Simulation summary

r2SCAN+rVV10 predicts that Fe substituting for Ru in RuCuO4 in Pnc2 (1 in 4) has a largest spin moment on one atom of 2.424 μB.
PBEsol gives Fe substituting for V in V2GaC in P63/mmc (1 in 16) a substitution energy of 1.40 eV.